{"compound": "(112̄0)-oriented rhombohedral In₅As₃Sb₂ surface", "space_group": "R3m", "system": "4.4-Å-thick slab", "method": "DFT (PBEsol)", "E_vac − E_VBM [eV]": 4.98}